When a neutral P vacancy (next to 1 Ga and 3 In) in In5GaP6 (C222) (24-atom cell, from the pure elements) is calculated with MACE-MPA-0+D3(BJ) (machine-learned potential), the defect formation enthalpy ΔHf is 2.0 eV.